DFT results

formula & symmetry & case & method & remark & result \\
\hline
B19 VPt & No. 51 & +4.5% [001] uniaxial strain, lateral dimensions fixed & WC & - & D(E) averaged from about 0.2 eV below to about 0.2 eV above EF 1.085 states/eV per atom; mean Fermi velocity ⟨vF⟩ 2.958 10⁵ m/s \\
Y2C electride & No. 166 & (0001) in-plane biaxial strain of +0.8% & PBEsol & without LO-TO splitting & highest Γ-point phonon frequency 386 cm-1 \\
orthorhombic Hg5SeTe4 & No. 44 & - & Stillinger-Weber (force field) & - & bulk modulus B0 44 GPa \\
tetragonal InB3Sb4 & No. 115 & - & LDA+SOC & - & D(E) averaged from about 0.2 eV below to about 0.2 eV above EF 0.134 states/eV per atom \\
orthorhombic SrIrNi & No. 74 & - & HSE06 & - & D(E) averaged from about 0.2 eV below to about 0.2 eV above EF 0.452 states/eV per atom \\
Nb2Cr3Mo & R-3m & +0.5% biaxial strain in the (0001) plane & MN15-L & - & D(E) averaged from about 0.2 eV below to about 0.2 eV above EF 1.154 states/eV per atom \\
tetragonal Co2Pt8ZnCd & No. 139 & at p = 10 GPa & MVS & - & net magnetization 0.50 Bohr magnetons per atom \\
hexagonal TiNbGeC & No. 187 & - & LDA (VWN) & - & D(E) averaged from about 0.2 eV below to about 0.2 eV above EF 0.603 states/eV per atom \\